* InAl2 [P-3m1]: SCAN formation energy 0.14 eV per atom
* ZrMoS₄, two-dimensional structure, under an in-plane biaxial strain of +1%: DFT (PBE) electron affinity 6.19 eV
* WSiC₂ [R3m, rhombohedral]: DFT (PBEsol) resistivity times mean free path, ρλ (in the basal plane) 13.23 10⁻¹⁶ Ω m², resistivity times mean free path, ρλ (along c) 23.15 10⁻¹⁶ Ω m²
* silver copper sulfide (AgCuS) [Cmcm, orthorhombic], +3% (001) biaxial strain: PET-OMat-S (machine-learned potential) (remark: without LO-TO splitting) highest zone-center phonon frequency 307 cm⁻¹